Relaxed structures from a DFT study of S on P's site at the Ga core of the 30° Shockley partial in GaP (F-43m)

They can include metastable forms and reference structures, such as a clean host or a free molecule. Learned potentials proposed many of the starting structures, and made any amorphous part.

The defect in the dipole's cell (Ga288P287S, net moment 1 μB), relaxed in r2SCAN:
576
Lattice="20.6184 -18.908 0.9328 19.5518 18.908 -0.8187 0 0 15.4207" pbc="T T T"
P 12.015 9.044 -0.347
Ga 27.622 9.843 -0.272
P 16.531 5.895 -0.178
Ga 25.438 6.679 -0.194
P 18.741 9.034 -0.157
P 25.412 9.034 -0.198
Ga 14.257 9.824 -0.23
P 14.283 12.197 -0.206
P 21.068 2.743 -0.068
Ga 16.586 3.535 -0.114
Ga 23.282 3.533 -0.091
P 23.222 5.89 -0.144
Ga 18.762 6.673 -0.145
Ga 20.969 9.818 -0.15
P 20.975 12.179 -0.116
Ga 16.529 12.969 -0.13
Ga 23.199 12.97 -0.141
P 23.232 15.328 -0.068
Ga 14.573 0.382 0.049
Ga 21.176 0.385 0.043
P 16.591 15.333 -0.045
Ga 18.838 16.133 -0.018
P 12.404 -0.421 0.098
Ga 25.824 -2.746 0.231
Ga 12.456 -2.78 0.266
P 28.166 -6.674 0.388
P 30.42 -3.455 0.393
Ga 10.312 -6.01 0.456
Ga 30.403 -5.845 0.483
P 10.308 -3.7 0.46
P 8.072 -6.728 0.577
Ga 5.894 -2.764 0.701
Ga 32.68 -2.707 0.827
P 5.974 -0.396 0.863
Ga 3.812 0.407 0.93
P 39.632 -0.406 1.058
Ga 37.436 0.404 1.123
P 32.846 -0.357 1.217
P 4.066 2.766 1.16
Ga 6.338 3.529 1.228
P 6.388 5.899 1.322
Ga 33.155 3.62 1.457
P 33.201 5.962 1.48
Ga 8.642 6.654 1.495
P 10.974 2.689 1.623
P 30.949 2.894 1.616
Ga 28.756 6.735 1.614
P 28.743 9.078 1.633
Ga 10.892 9.853 1.556
Ga 13.198 3.519 1.726
P 13.158 5.888 1.655
P 26.558 5.904 1.725
Ga 15.394 6.675 1.733
P 15.383 9.041 1.711
Ga 24.3 9.815 1.739
P 17.72 2.746 1.836
P 24.404 2.748 1.839
Ga 19.942 3.529 1.847
Ga 26.609 3.544 1.78
P 19.882 5.888 1.791
Ga 22.105 6.672 1.784
P 22.079 9.03 1.774
Ga 17.62 9.82 1.766
P 17.637 12.183 1.8
P 24.295 12.169 1.771
Ga 19.87 12.971 1.82
P 9.147 -0.591 1.866
P 28.883 -0.391 1.887
Ga 24.532 0.39 1.936
P 19.921 15.333 1.901
Ga 22.153 16.134 1.884
P 15.64 -0.399 2.02
P 22.323 -0.403 1.97
Ga 11.238 0.35 1.995
Ga 17.849 0.39 1.982
P 18.012 -16.138 2.123
Ga 20.241 -15.342 2.092
P 20.232 -3.543 2.103
Ga 15.763 -2.756 2.126
Ga 22.454 -2.76 2.107
P 20.299 -12.982 2.166
Ga 15.866 -12.174 2.224
Ga 22.533 -12.197 2.177
P 15.869 -9.821 2.244
P 22.551 -9.835 2.202
Ga 24.788 -9.055 2.246
Ga 18.09 -9.04 2.202
P 18.067 -6.683 2.184
P 24.778 -6.691 2.219
Ga 20.29 -5.901 2.17
P 13.558 -3.552 2.205
P 26.971 -3.538 2.198
Ga 29.198 -2.71 2.243
Ga 30.925 0.641 2.25
Ga 13.606 -5.909 2.257
Ga 27.012 -5.9 2.289
P 29.279 -9.869 2.389
Ga 11.418 -9.065 2.369
P 11.402 -6.72 2.394
P 31.531 -6.67 2.442
Ga 9.178 -2.848 2.361
Ga 6.958 -5.953 2.521
Ga 33.781 -5.914 2.647
P 6.971 -3.611 2.584
P 33.836 -3.548 2.728
Ga 36.103 -2.777 2.823
Ga 7.24 0.376 2.773
P 2.735 -0.404 2.857
Ga 0.54 0.403 2.913
P 36.329 -0.417 3.026
Ga 34.143 0.373 3.124
P 7.483 2.721 3.163
P 34.248 2.758 3.328
Ga 32.095 6.73 3.428
Ga 9.765 3.439 3.472
P 9.772 5.834 3.457
P 29.857 6.024 3.543
P 12.014 9.041 3.51
Ga 29.879 3.704 3.556
Ga 12.008 6.658 3.556
Ga 14.255 9.824 3.628
Ga 27.633 9.835 3.582
P 14.347 2.737 3.695
P 27.724 2.759 3.7
Ga 16.58 3.527 3.743
P 16.525 5.889 3.677
P 23.228 5.891 3.709
Ga 18.757 6.67 3.71
Ga 25.444 6.685 3.659
P 18.739 9.032 3.696
P 25.417 9.039 3.656
Ga 20.968 9.818 3.705
P 14.277 12.195 3.653
P 20.977 12.18 3.738
Ga 16.521 12.969 3.73
Ga 23.204 12.97 3.713
Ga 27.794 0.378 3.829
P 21.073 2.744 3.783
Ga 23.285 3.532 3.761
P 16.575 15.332 3.818
P 23.248 15.333 3.788
Ga 18.817 16.131 3.841
P 19.002 -0.401 3.902
P 25.604 -0.405 3.903
Ga 14.479 0.382 3.93
Ga 21.207 0.387 3.887
P 21.334 -16.138 4.013
Ga 23.578 -15.344 4.024
P 16.898 -3.547 4.048
Ga 19.11 -2.758 4.021
P 12.25 -0.418 4.022
Ga 16.905 -15.342 4.067
P 16.964 -12.98 4.133
P 23.643 -12.981 4.107
Ga 19.188 -12.192 4.101
P 19.201 -9.832 4.126
Ga 21.429 -9.048 4.126
P 21.411 -6.688 4.106
Ga 16.952 -5.903 4.112
Ga 23.642 -5.909 4.131
P 23.586 -3.55 4.058
Ga 12.435 -2.771 4.133
Ga 25.812 -2.755 4.091
Ga 25.888 -12.204 4.17
P 25.916 -9.834 4.188
Ga 14.759 -9.044 4.182
P 14.737 -6.693 4.168
P 28.17 -6.67 4.241
P 30.437 -3.447 4.237
P 12.546 -9.84 4.266
Ga 28.16 -9.051 4.29
Ga 10.271 -5.914 4.325
Ga 30.409 -5.839 4.331
P 10.231 -3.544 4.342
P 8.065 -6.724 4.432
Ga 5.927 -2.789 4.55
Ga 32.724 -2.737 4.661
P 6.112 -0.42 4.699
Ga 31.002 0.628 4.729
Ga 3.899 0.399 4.779
P 39.578 -0.407 4.931
Ga 37.383 0.402 4.998
P 4.079 2.763 5.011
P 33.051 -0.413 5.065
Ga 6.341 3.537 5.074
P 6.389 5.904 5.172
Ga 33.182 3.614 5.277
P 33.21 5.957 5.332
Ga 8.642 6.658 5.345
P 30.987 2.871 5.429
Ga 10.892 9.856 5.41
P 10.936 2.668 5.495
P 13.147 5.871 5.513
Ga 28.753 6.738 5.496
P 28.743 9.078 5.5
Ga 13.187 3.498 5.589
Ga 26.601 3.548 5.614
P 19.885 5.888 5.644
P 26.554 5.907 5.581
Ga 15.388 6.663 5.589
Ga 22.108 6.67 5.636
P 15.38 9.031 5.565
P 22.078 9.028 5.628
Ga 17.618 9.812 5.62
Ga 24.299 9.809 5.594
P 24.29 12.163 5.629
P 29.061 -0.341 5.729
P 17.729 2.747 5.687
P 24.397 2.747 5.696
Ga 19.949 3.53 5.7
P 17.637 12.176 5.652
Ga 19.87 12.967 5.673
P 19.919 15.329 5.749
Ga 22.147 16.135 5.73
P 15.684 -0.407 5.825
P 22.304 -0.406 5.84
Ga 17.882 0.39 5.809
Ga 24.503 0.389 5.816
Ga 20.227 -15.34 5.949
P 17.997 -16.139 5.98
P 20.293 -12.98 6.021
Ga 22.527 -12.191 6.033
P 18.067 -6.685 6.043
Ga 20.289 -5.903 6.028
P 13.581 -3.571 6.036
P 20.231 -3.545 5.963
P 26.992 -3.52 6.049
Ga 15.782 -2.765 5.968
Ga 22.451 -2.762 5.966
Ga 11.171 0.351 6.013
Ga 15.871 -12.175 6.075
P 15.871 -9.823 6.101
P 22.551 -9.829 6.058
Ga 18.091 -9.041 6.059
Ga 24.789 -9.048 6.103
P 24.784 -6.682 6.074
Ga 13.62 -5.926 6.1
Ga 27.022 -5.888 6.14
Ga 29.225 -2.678 6.08
P 29.279 -9.866 6.243
Ga 11.423 -9.085 6.2
P 11.416 -6.744 6.197
P 31.528 -6.668 6.296
Ga 6.955 -5.972 6.383
Ga 9.162 -2.896 6.371
Ga 33.778 -5.916 6.509
P 6.95 -3.627 6.464
P 33.828 -3.549 6.601
Ga 36.089 -2.769 6.687
P 2.733 -0.401 6.674
Ga 0.541 0.405 6.737
Ga 7.067 0.401 6.71
P 36.268 -0.405 6.921
Ga 34.068 0.427 7.028
P 7.457 2.734 7.022
P 9.15 -0.601 7.055
P 34.236 2.787 7.192
Ga 9.756 3.456 7.343
P 9.764 5.844 7.313
Ga 32.092 6.721 7.28
Ga 29.887 3.593 7.385
P 29.875 5.947 7.391
Ga 12.007 6.66 7.412
P 12.013 9.042 7.363
Ga 27.623 9.83 7.44
P 14.372 2.739 7.547
P 27.706 2.776 7.545
P 16.532 5.895 7.531
Ga 25.439 6.675 7.517
P 25.412 9.03 7.513
Ga 14.258 9.817 7.483
P 14.285 12.188 7.505
Ga 27.874 0.426 7.619
P 21.071 2.743 7.642
Ga 16.596 3.536 7.594
Ga 23.285 3.532 7.619
P 23.223 5.889 7.566
Ga 18.763 6.673 7.564
P 18.739 9.033 7.552
Ga 20.967 9.815 7.56
P 20.969 12.175 7.594
Ga 16.529 12.964 7.582
Ga 23.193 12.96 7.57
P 23.211 15.319 7.643
P 25.667 -0.393 7.732
P 16.591 15.327 7.662
Ga 18.833 16.131 7.694
P 12.471 -0.447 7.822
P 18.979 -0.4 7.767
Ga 14.627 0.391 7.751
Ga 21.187 0.385 7.753
P 21.334 -16.137 7.862
Ga 16.905 -15.339 7.926
Ga 23.577 -15.341 7.873
P 16.892 -3.547 7.908
P 23.595 -3.543 7.911
Ga 19.105 -2.758 7.878
Ga 25.823 -2.747 7.937
P 16.963 -12.979 7.991
P 23.642 -12.98 7.957
Ga 19.187 -12.191 7.958
Ga 25.888 -12.208 8.025
P 19.203 -9.831 7.983
P 25.915 -9.837 8.043
Ga 14.752 -9.05 8.039
Ga 21.431 -9.046 7.983
P 14.73 -6.695 8.028
P 21.416 -6.686 7.962
Ga 16.947 -5.904 7.97
Ga 23.647 -5.904 7.986
Ga 12.495 -2.813 7.978
P 12.534 -9.837 8.124
Ga 28.158 -9.052 8.145
P 28.166 -6.671 8.096
P 30.42 -3.452 8.093
Ga 10.32 -6.062 8.161
Ga 30.404 -5.843 8.186
P 10.348 -3.749 8.164
P 8.072 -6.739 8.287
Ga 5.868 -2.792 8.408
Ga 32.686 -2.721 8.514
P 5.902 -0.416 8.562
Ga 3.755 0.422 8.65
P 39.621 -0.408 8.78
Ga 37.429 0.4 8.827
P 32.868 -0.369 8.926
P 4.058 2.773 8.871
Ga 6.334 3.536 8.943
P 6.385 5.903 9.034
Ga 33.162 3.605 9.148
P 33.204 5.95 9.192
Ga 8.64 6.659 9.207
P 9.216 -0.607 9.329
P 10.986 2.695 9.327
P 30.953 2.885 9.325
Ga 28.759 6.728 9.326
P 28.746 9.071 9.347
Ga 10.893 9.853 9.266
Ga 13.214 3.525 9.437
P 13.161 5.89 9.364
P 26.559 5.902 9.437
Ga 15.399 6.674 9.445
P 15.385 9.039 9.424
Ga 24.302 9.815 9.449
P 17.726 2.748 9.545
Ga 26.611 3.543 9.489
P 19.885 5.89 9.5
Ga 22.107 6.673 9.494
P 22.08 9.031 9.484
Ga 17.622 9.817 9.478
P 17.638 12.18 9.511
P 24.298 12.171 9.479
Ga 19.871 12.967 9.533
P 28.89 -0.384 9.597
Ga 24.536 0.39 9.65
P 24.405 2.748 9.552
Ga 19.947 3.531 9.557
P 19.917 15.329 9.613
Ga 22.146 16.131 9.598
P 15.67 -0.402 9.723
P 22.327 -0.403 9.686
Ga 11.315 0.367 9.676
Ga 17.872 0.391 9.69
P 18.006 -16.142 9.832
Ga 20.234 -15.341 9.804
P 20.235 -3.543 9.817
Ga 15.782 -2.761 9.834
Ga 22.456 -2.759 9.819
P 20.295 -12.981 9.877
Ga 15.867 -12.179 9.932
Ga 22.529 -12.195 9.889
P 22.55 -9.833 9.914
Ga 18.09 -9.042 9.914
P 18.069 -6.685 9.897
P 24.778 -6.688 9.931
Ga 20.291 -5.902 9.882
P 13.582 -3.568 9.918
P 26.971 -3.536 9.908
Ga 29.195 -2.705 9.934
Ga 30.951 0.622 9.917
P 15.869 -9.826 9.957
Ga 24.786 -9.052 9.959
Ga 13.618 -5.925 9.966
Ga 27.013 -5.899 9.997
Ga 9.199 -2.897 10.018
P 29.278 -9.864 10.099
Ga 11.423 -9.083 10.078
P 11.415 -6.741 10.101
P 31.531 -6.668 10.149
Ga 6.963 -5.956 10.229
P 6.977 -3.607 10.282
Ga 33.785 -5.928 10.356
P 33.849 -3.55 10.422
Ga 7.214 0.38 10.369
Ga 36.12 -2.79 10.534
P 2.713 -0.408 10.574
Ga 0.526 0.406 10.629
P 36.338 -0.428 10.754
Ga 34.175 0.39 10.76
P 7.505 2.706 10.855
P 34.242 2.752 11.045
Ga 32.097 6.727 11.137
Ga 9.789 3.446 11.187
P 9.774 5.838 11.162
P 12.015 9.043 11.219
Ga 29.885 3.694 11.267
P 29.861 6.015 11.257
Ga 12.013 6.66 11.267
Ga 14.257 9.823 11.34
Ga 27.633 9.839 11.291
P 14.357 2.743 11.405
P 27.727 2.759 11.413
P 16.53 5.892 11.388
P 23.228 5.892 11.42
Ga 18.761 6.672 11.421
Ga 25.444 6.686 11.369
P 18.742 9.034 11.407
P 25.417 9.041 11.367
Ga 20.971 9.819 11.416
P 14.28 12.196 11.366
P 20.982 12.181 11.448
Ga 16.526 12.963 11.443
Ga 23.209 12.972 11.424
Ga 27.802 0.379 11.545
P 21.073 2.745 11.495
Ga 16.588 3.53 11.453
Ga 23.285 3.534 11.472
P 16.582 15.328 11.532
P 23.257 15.335 11.492
P 19.001 -0.4 11.62
P 25.611 -0.404 11.619
Ga 14.503 0.389 11.616
Ga 21.206 0.388 11.601
Ga 18.825 16.13 11.556
P 21.332 -16.136 11.723
Ga 23.576 -15.34 11.739
Ga 19.111 -2.757 11.734
P 12.288 -0.42 11.684
Ga 16.91 -15.346 11.778
P 16.96 -12.984 11.845
P 23.642 -12.979 11.818
Ga 19.186 -12.194 11.813
P 19.199 -9.833 11.839
Ga 21.428 -9.048 11.838
P 21.411 -6.688 11.819
Ga 16.952 -5.903 11.825
Ga 23.642 -5.908 11.843
P 16.9 -3.547 11.765
P 23.588 -3.548 11.771
Ga 12.445 -2.776 11.829
Ga 25.815 -2.755 11.804
Ga 25.888 -12.203 11.885
P 25.917 -9.833 11.899
Ga 14.759 -9.046 11.895
P 14.738 -6.694 11.885
P 30.424 -3.441 11.948
P 12.546 -9.842 11.982
Ga 28.161 -9.05 12.002
P 28.17 -6.666 11.952
Ga 10.276 -5.916 12.013
Ga 30.412 -5.848 12.043
P 10.241 -3.547 12.013
P 8.067 -6.719 12.141
Ga 5.937 -2.781 12.258
Ga 32.716 -2.842 12.356
P 6.148 -0.415 12.354
Ga 30.98 0.638 12.394
Ga 3.924 0.396 12.46
P 39.58 -0.408 12.65
Ga 37.393 0.414 12.716
P 4.089 2.759 12.716
S 33.093 -0.423 12.779
Ga 6.357 3.519 12.785
P 6.396 5.893 12.877
Ga 33.179 3.621 12.99
P 33.21 5.961 13.046
Ga 8.647 6.654 13.058
Ga 10.893 9.854 13.121
P 10.959 2.69 13.192
P 30.994 2.862 13.153
P 13.156 5.882 13.223
Ga 28.751 6.744 13.205
P 28.742 9.084 13.209
Ga 13.196 3.512 13.299
Ga 26.6 3.55 13.327
P 26.554 5.909 13.292
Ga 15.394 6.671 13.3
Ga 22.108 6.672 13.347
P 15.385 9.037 13.277
P 22.08 9.03 13.339
Ga 17.623 9.815 13.332
Ga 24.301 9.814 13.305
P 24.295 12.168 13.339
P 17.726 2.748 13.4
P 24.397 2.749 13.407
Ga 19.947 3.53 13.412
P 19.885 5.889 13.355
P 17.643 12.179 13.365
Ga 19.876 12.969 13.384
Ga 22.164 16.137 13.441
P 15.662 -0.401 13.541
P 29.08 -0.348 13.452
Ga 17.865 0.391 13.523
Ga 24.501 0.391 13.53
P 19.931 15.331 13.46
P 22.301 -0.405 13.553
Ga 11.151 0.356 13.613
P 18.001 -16.133 13.693
Ga 20.235 -15.338 13.662
P 20.295 -12.978 13.733
Ga 22.529 -12.19 13.746
Ga 20.288 -5.902 13.74
P 20.229 -3.544 13.677
Ga 15.769 -2.758 13.678
Ga 22.45 -2.761 13.678
Ga 15.873 -12.173 13.787
P 15.87 -9.821 13.815
P 22.552 -9.828 13.769
Ga 18.09 -9.04 13.771
Ga 24.79 -9.048 13.815
P 18.065 -6.683 13.757
P 24.786 -6.682 13.785
Ga 13.611 -5.913 13.811
P 13.566 -3.558 13.753
P 26.994 -3.52 13.762
Ga 29.227 -2.686 13.812
Ga 11.418 -9.066 13.91
P 11.404 -6.722 13.909
Ga 27.023 -5.889 13.855
P 29.281 -9.868 13.953
P 31.528 -6.667 14.01
Ga 9.171 -2.848 14.029
Ga 6.958 -5.954 14.094
Ga 33.776 -5.914 14.218
P 6.964 -3.612 14.169
P 33.824 -3.53 14.321
Ga 36.095 -2.772 14.397
P 2.769 -0.401 14.373
Ga 0.571 0.404 14.444
Ga 7.138 0.386 14.385
P 9.216 -0.581 14.491
P 36.261 -0.404 14.623
P 7.47 2.727 14.731
Ga 34.101 0.473 14.841
P 34.238 2.817 14.909
Ga 9.764 3.445 15.049
P 9.769 5.839 15.022
Ga 32.087 6.734 14.993
Ga 29.883 3.599 15.106
P 29.873 5.953 15.098
Ga 12.008 6.661 15.122
Ga 27.876 0.426 15.339
P 14.365 2.738 15.26
P 27.705 2.775 15.255
P 25.667 -0.393 15.439
P 18.965 -0.399 15.48
P 21.344 -16.138 15.571
Ga 16.919 -15.329 15.642
Ga 23.59 -15.347 15.583
P 16.88 -3.541 15.62
P 23.596 -3.543 15.622
Ga 19.095 -2.756 15.59
P 16.965 -12.972 15.703
P 23.647 -12.984 15.666
Ga 19.191 -12.188 15.67
Ga 25.895 -12.215 15.732
P 19.204 -9.829 15.694
Ga 21.432 -9.045 15.694
P 14.721 -6.686 15.74
P 21.417 -6.685 15.672
Ga 16.939 -5.899 15.681
Ga 23.647 -5.903 15.697
P 12.528 -9.823 15.834
P 25.917 -9.842 15.751
Ga 14.747 -9.041 15.75
Ga 28.159 -9.056 15.856
